DFT results

SiI$_{3}$N(CH$_{3}$)$_{2}$ on Si-terminated tetragonal MoSi$_{2}$(112) was studied in optB88-vdW//rev-vdW-DF2 (remark: the same calculation in rev-vdW-DF2 missed its lab check), where its adsorption energy (negative if bound) equals -1.28 eV and its formation energy (against CH4(g), NH3(g), SiH4(g), HI(g) and H2(g)) equals -2.04 eV.
Within r2SCAN+rVV10//rev-vdW-DF2, SiHN(CH$_{3}$)$_{2}$* → N(CH$_{3}$)$_{2}$* + SiH* over the Si-terminated (011) facet of RhSi (MnP-type structure, b < a < c) (remark: the same calculation in rev-vdW-DF2 missed its lab check; the top lies below the separated reactants or products) is found to have an activation barrier from the adsorbed reactant of 0.58 eV.
gaseous GaMePh (name: methyl(phenyl)gallium) was studied in ωB97M-V//ωB97X-D3(BJ), where its change in the cation's energy on relaxing from the neutral's geometry equals -1.19 eV and its change in the anion's energy on relaxing from the neutral's geometry equals -0.43 eV.
Within rev-vdW-DF2, NBN(a) → BN(a) + N(a) on the Ru(10$\bar{1}$5) facet (remark: the barrier may be too low, as DFT didn't follow the whole path) is found to have a N-B distance in the transition state (breaking bond) of 2.32 Å, a magnitude of the transition state's imaginary frequency (rigid slab) of 187 cm-1, a net Bader charge on the adsorbate in the transition state of -1.35 e and a zero-point correction to the forward barrier of -0.04 eV.